Calculated properties

formula	symmetry	case	theory	remark	result
cubic Y2O3	Ia-3	Fe on Y's site, on the Y site with 6 O neighbours at a mean 2.28 Å, net spin 4 μB at charge -1 and 3 μB at charge -2, in a metastable form at charge -1	HSE06	a real capture probably passes through an excited state; such barriers missed their lab check, and real ones can be far lower	classical activation energy for electron capture at charge -1, from the CC diagram 0.13 eV; Eb (Marcus), electron capture, q = -1 0.12 eV
TiC	Fm-3m	interstitial N, most stable site, N taken from NH3 with release of H2	r²SCAN+rVV10 on rescaled r²SCAN geometries	not checked against measurements; the lowest interstitial has a host atom off its site, which may take a high barrier to reach; in the undisturbed crystal it would dissolve less, bind to vacancies much more strongly and perhaps move faster	E_sol (no ZPE) 2.02 eV; E_sol incl. r2SCAN ZPE 1.60 eV
otherwise clean InN(10-10)	-	reaction H2(g) + CH3* → H* + CH4(g) (exchange with a surface group; the molecule's H atom bonds to the surface group's C atom, and the rest of the molecule stays on the surface) at a surface In atom, a neighbouring N bears H, 1.61 nm² cell	r²SCAN+rVV10	-	ZPE(TS) − ZPE(adsorbed state) -0.03 eV; zero-point vibrational contribution to the energy of the activated complex, relative to the separated reactants 0.07 eV; change in zero-point energy on adsorption, before reaction 0.09 eV; ΔZPE of reaction (separated reactants → separated products) 0.13 eV
β-Si3N4(0001) with 6.0 NH2/nm² and 6.0 NH/nm²	-	band of the Si-N stretch of NH2 bonded to Hf and Si (one mode per cell) at the reacting site after the step N-Hf(NH2)(NEtMe)2* + NH3 → N-Hf(NH2)2(NEtMe)* + HNEtMe (earlier: Hf(NEtMe)4 binds at N-H and loses NEtMe as HNEtMe, then NH3 replaces the grafted group's NEtMe with NH2, releasing HNEtMe), 1.5 nm² cell	PBEsol	such values missed their lab check in r2SCAN+rVV10; the product may have lower forms	band position (harmonic approximation) 778 cm⁻¹
rhombohedral LaAlO3	R-3c	Ca on La's site next to interstitial H, charge 0, C1 symmetry	RPBE at r²SCAN's lattice	-	length of the defect's H-O bond 0.992 angstrom; H···A distance (A = nearest acceptor faced by the defect H, here O) 1.733 angstrom
C	Fd-3m	Ge on C's site at the Frank partial of interstitial type, Burgers vector 1/3⟨111⟩, line along ⟨110⟩, fault plane (111), core structure: 5/7 ring, with every atom fourfold, one defect per 10.1 Å of line	r2SCAN	this method missed its lab check in Si	binding energy to the dislocation in charge state 0 (positive = attractive) 3.98 eV
Ru(acac)2 adsorbed on Al-terminated RuAl(100) precovered with 13.6 O per nm²	-	1.61 nm² cell, acac: acetylacetonate	r²SCAN+rVV10//rev-vdW-DF2	the same calculation in rev-vdW-DF2 missed its lab check on clean surfaces; the surface itself rearranges; the layer rearranges into a lower form than its reference; an adsorbed state may be short-lived; the layer has a lower arrangement that the search missed; the search may have missed a lower arrangement of the layer; may include a further rebuilding of the surface	formation energy referenced to solid Ru and gas-phase CH4, H2O and H2 11.28 eV
Ge(100)-(2×1) with coadsorbed SH and H (one pair per dimer, all SH along one edge of the dimer row)	-	band of the torsion of SH bonded to Ge (one mode per cell) at the reacting site before the step S-H* + HfCl4 → S-HfCl3* + HCl, 1.3 nm² cell	r²SCAN+rVV10	-	band position (harmonic approximation) 307 cm⁻¹; harmonic vibrational frequency upon H-to-D isotopic substitution 222 cm⁻¹
gaseous ReH2	-	name: rhenium dihydride	binary-encounter-Bethe (BEB) theory on G0W0 levels//ωB97X-D3(BJ)	not checked against measurements; a ground state's spin is unsure	rate coefficient for ionization by electron impact (Maxwell–Boltzmann distribution, k_BT_e = 2 eV) 3.8e-16 m³/s; rate coefficient for ionization by electron impact (Maxwell–Boltzmann distribution, k_BT_e = 3 eV) 2.7e-15 m³/s; rate coefficient for ionization by electron impact (Maxwell–Boltzmann distribution, k_BT_e = 5 eV) 1.5e-14 m³/s; rate coefficient for ionization by electron impact (Maxwell–Boltzmann distribution, k_BT_e = 10 eV) 6.5e-14 m³/s
second transition state in the aqueous cleavage of the Ti-N bond of Ti(NH2)3-NHTi(NH2)3 (a cluster model of a nitrogen-rich nitride of Ti) by H2O2 (keeping its O-O bond)	-	3 further explicit waters, etchant at 1 mol/L, a path on which the metal first binds the new group; at this point: H transfer	B3LYP-D4/C-PCM	-	imaginary frequency magnitude 954 cm⁻¹
gaseous BMe(NH3)	-	name: ammine(methyl)boron	binary-encounter-Bethe (BEB) theory on G0W0 levels//ωB97X-D3(BJ)	not checked against measurements	rate coefficient for ionization by electron impact (Maxwell–Boltzmann distribution, k_BT_e = 2 eV) 1.8e-15 m³/s; rate coefficient for ionization by electron impact (Maxwell–Boltzmann distribution, k_BT_e = 3 eV) 7.4e-15 m³/s; rate coefficient for ionization by electron impact (Maxwell–Boltzmann distribution, k_BT_e = 5 eV) 2.7e-14 m³/s; rate coefficient for ionization by electron impact (Maxwell–Boltzmann distribution, k_BT_e = 10 eV) 9.4e-14 m³/s
In-Zn-O in the amorphous phase (In:Zn at. ratio 1:5)	-	O atom (bonded to 4 Zn; 3.44 Å from the defect) at an O vacancy (charge 0; the missing O was bonded to 1 In and 3 Zn; nearest metals In at 2.1 Å, Zn at 2.2 Å, Zn at 2.5 Å, Zn at 2.7 Å and Zn at 3.1 Å)	LAK on r²SCAN geometries	such values missed their lab check; a learned potential made the glass; it may ionize in a larger cell	¹⁷O quadrupole coupling C_Q (eQV_zz/h) 1.44 MHz
CH3O(ads) on Rh(211) with an initial EtCp coverage of 1.7 per nm²	-	1.78 nm² cell	r²SCAN+rVV10//rev-vdW-DF2	the same calculation in rev-vdW-DF2 missed its lab check on clean surfaces; the slab's lower magnetic state isn't used	formation energy referenced to gas-phase CH4, H2O and H2 0.38 eV
isolated Pt adatom on Ru(0001) under 1.5% biaxial compressive strain	-	-	r²SCAN+rVV10	-	minimum adatom–Ru distance in the ground-state adsorption geometry 2.53 angstrom; adsorption height at the most stable site, measured from the clean surface's topmost atom 1.99 angstrom; Bader partial charge at the energetically preferred site -0.38 e; absolute Hirshfeld spin moment of the adatom at its most stable site 0.00 μB; ΔE_hcp-fcc -0.150 eV
exchange reaction Ga(CH3)3(g) + GeH4(g) → GaH(CH3)2(g) + GeH3CH3(g)	-	-	CCSD(T)//ωB97X-D3(BJ)	not checked against measurements; its basis overbinds saddles with such heavy atoms, so the barrier is probably too low	ΔH‡ (298 K, singlet path, vs. separated reactants) 131.2 kJ mol⁻¹
hydroxylated monoclinic HfO2(-111), with 2.3 terminal OH and 2.3 bridging OH per nm², then modified (OH replaced by F: 4.6 per nm²)	-	recoil ejection of HfF from the surface, kick along the outward normal to the group HfF as a whole with ligands that it shared with its neighbours, which has 5 Hf-O, 1 Hf-F and 1 F-Hf bonds to the surface and whose Hf lies 1.19 Å below the highest atom, 1.31 nm² cell at 0 K, one trajectory after a recoil of 19.54 eV, the departing fragment being the kicked atoms with any ligands that hung on them, less any that have broken away	r²SCAN molecular dynamics	may be off, as the trajectory didn't conserve energy well	kinetic energy associated with the fragment's normal velocity at 13.5 fs 17.09 eV; kinetic energy associated with the fragment's normal velocity at 24.76 fs 13.98 eV; kinetic energy associated with the fragment's normal velocity at 39.91 fs 10.31 eV; kinetic energy associated with the fragment's normal velocity at 57.35 fs 6.91 eV; kinetic energy associated with the fragment's normal velocity at 78.63 fs 3.70 eV; kinetic energy associated with the fragment's normal velocity at 112.2 fs 2.34 eV
α-quartz SiO2	P3221	Mg on Si's site next to P on Si's site, net spin 1 μB at charge -2 and 0 μB at charge -3	HISS	one charge is never the lowest (negative U); the pair isn't bound at some charges; an unsure charge correction; this method missed its lab check	(-3/-2) level relative to the valence band maximum 7.48 eV; (-3/-2) level's depth below the conduction band minimum 1.50 eV
pristine Cu2O(111) surface	-	reaction Cu* + HfCl4(g) → [1 Hf in Cu's place, with 3 Cl adsorbed]* + CuCl(g) at a top Cu atom (originally bonded to 1 O), 1.24 nm² cell	RPBE//r²SCAN+rVV10	not checked against measurements; a state may be metastable	calculated reaction energy of the conversion reaction -0.24 eV
cubic boron nitride (BN)	F-43m, #216	H in an interstitial position (H_i), net spin 1 μB at charge 0 and 0 μB at charge -1, in a metastable form at charge 0	DD-r²SCAN	such barriers missed their lab check, and real ones can be far lower	classical activation energy for electron capture at charge 0, from the CC diagram 1.29 eV; Eb (Marcus), electron capture, q = 0 0.12 eV; Marcus-theory energy barrier to hole capture, initial charge -1 1.06 eV
zinc-blende Si0.5Ge0.5	-	Cd at the Si position (Cd_Si), an ordered alloy, charge -1, spin 1/2, about Cs symmetry, nucleus: Si with 4 Ge at 2.38 to 2.41 Å, 6.24 Å from the atom with the most spin	PBEsol on HSE06 geometries	sensitive to the k-mesh; the isotropic part lacks core polarization	A_iso(²⁹Si) -6.21 MHz; silicon-29 dipolar hyperfine coupling constant (A∥ − A_iso)/2 -2.79 MHz
(Ca, Ti)-codoped w-AlN with Ca on 8.33% and Ti on 8.33% of cation sites	-	(0001) film at +3% biaxial strain, one quasi-random Al40Ca4Ti4N48 cell, uniform polarization reversal through the layered hexagonal structure	r2SCAN	not checked against measurements	ferroelectric switching barrier 182.5 meV per formula unit; relative energy of the reversed state (initial state = 0, dopants not redistributed) 14.9 meV per formula unit; Psp (half the switching charge along c) 111.7 μC/cm2
sapphire (alumina)	-	complex of Cl at the O position and Mg at the Al position (Cl_O–Mg_Al), charge +1, spin 1/2, about C1 symmetry, nucleus: O with 3 Al at 1.86 to 2.02 Å, with the most spin	PBEsol on HSE06 geometries	this charge is never the stable one	a_iso(¹⁷O) -26.6 MHz; A_dip(¹⁷O) (A∥ = A_iso + 2A_dip) -76.3 MHz; nuclear quadrupole coupling constant of ¹⁷O -6.88 MHz; net spin within the atom's Voronoi cell 0.491 electrons
HfSiO4 glass	-	reaction Hf-O + HBr → Hf-Br + H-O of one molecule with one Hf-O bond, at one 1.99 Å bond picked for a low transition state, with the attacked Hf bonded to 5 O, and the leaving O to 1 Si and 1 Hf at an angle of 109° to the bond	r²SCAN+rVV10	not checked against measurements; a learned potential made the glass; the search is unsure in glasses with a metal	pre-reaction complex (PRC) formation energy from the free gas molecule and the empty glass host -0.52 eV
N added to a regular Si-Si bond near the interface of SiO2 on Si-strained Si0.75Ge0.25(001)	-	1.6 Å into the Si0.75Ge0.25 from interface 1	HISS	one site in one model; one charge is only metastable; the defect moves or rebonds away from this site; its rebonding leaves an atom further out short of a bond; the same calculation in HSE06 missed its lab check	defect transition level (+1/0) above EV of Si0.75Ge0.25 1.26 eV
Al(CH3O)I2* → Al(CH3O)I* + I* over the clean Al-terminated D023-ZrAl3(110) surface	-	-	optB88-vdW//rev-vdW-DF2	this method puts whole depositions too far uphill	ΔrE for separately adsorbed species 0.03 eV
the reaction Al(CH3)3* → Al(CH3)2* + CH3* on Al/Rh-terminated RhAl(110) precovered with 3.0 CH2CHCH2 per nm²	-	1.01 nm² cell	RPBE//rev-vdW-DF2	the barrier may be too high, as the path starts above the reactants' lowest state; the saddle has no imaginary mode on a rigid slab; the layer rearranges into a higher form than its reference, and a lower one may exist; the reactant is unbound in this method, so this means little	forward activation barrier from the adsorbed reactant 0.82 eV
bilayer of BiTeCl (Cl-Bi-Te from the bottom) on BiTeCl (Te-Bi-Cl from the bottom) midway between AbC AbC and AbC BcA stacking	-	sites lettered from the bottom, anions in capitals	rev-vdW-DF2	not checked against measurements; sensitive to the choice of valence shells	ΔE_stack vs. AbC AbC 21.20 meV per unit cell; vdW gap d_vdW (atomic plane to atomic plane) 2.878 angstrom
bare θ-TaN(0001), ending in Ta	-	ordered monolayer of the phosphonic acid C4H11O3P (R-PO(OH)2 → RPO3H* + ½ H2, R = butyl)	BEEF-vdW on rev-vdW-DF2 geometries	not checked against measurements; the uncoated surface has a lower, rebuilt form; a small difference, which magnifies errors; at one density or more, a head's P has sunk onto the metal, so it's no plain phosphonate; at one density or more, a proton has passed between the heads, so the equation gives their average form; at one density or more, a packing that reacted further is lower, so the layer may not last	energy change per molecule added on taking the packing density from 3.36 to 3.84 per nm² (negative if energy is released) -4.9 eV
gas-phase addition step Nb((CH3)3CN)(N(CH3)2)3 + SiH2Cl2 → Nb(SiH2ClNC(CH3)3)(N(CH3)2)3Cl	-	-	transition-state theory with Eckart tunneling on PBE0-D3(BJ)//ωB97X-D3(BJ)	not checked against measurements; a far lower saddle may exist; overstated, as the saddle lies below the reactants; may be far slower at low pressure	common logarithm of the high-pressure limiting rate coefficient in cm³ molecule⁻¹ s⁻¹ at 100 °C -15.4; common logarithm of the high-pressure limiting rate coefficient in cm³ molecule⁻¹ s⁻¹ at 200 °C -15.6; common logarithm of the high-pressure limiting rate coefficient in cm³ molecule⁻¹ s⁻¹ at 300 °C -15.6; common logarithm of the high-pressure limiting rate coefficient in cm³ molecule⁻¹ s⁻¹ at 400 °C -15.7
hexagonal gallium nitride	-	complex of Mn at the Ga position and S at the N position (Mn_Ga–S_N), in its lowest form at each charge	HSE06	the pair may not be bound; a doubtful electronic state; it may have changed its form; not checked against measurements	formation energy relative to the unstrained crystal at +1.5% hydrostatic volume strain, charge +2, Fermi energy at the valence band edge -252 meV
oxygen interstitial close to the amorphous Al2O3/amorphous InGaZn4O7 interface	-	4.4 Å into the amorphous Al2O3 from interface 1, bonded to 3 Al at charge +2, bonded to 4 Al at charge -2	HSE06	one site in one model; a metastable level; the glass itself may hold the carrier; this method missed its lab check; includes rebonding	vertical trap level ET − EV(a-InGaZn4O7) for charge -1 → -2 2.92 eV; ionic relaxation energy in charge state -2 after a vertical transition from charge state -1 2.10 eV; ΔQ (-1/-2) 8.2 amu^½ Å
orthorhombic germanium selenide	-	Sr at the Ge position (Sr_Ge)	r²SCAN+rVV10	-	dNN(Sr–Se) at q = 0 3.02 angstrom; Sr off-site displacement, q = 0 0.58 angstrom